Calculated properties

According to HSE06 hybrid DFT, Ta$_{4}$SrO$_{11}$ (space group P6$_{3}$22) has a theoretical band gap of 5.12 eV.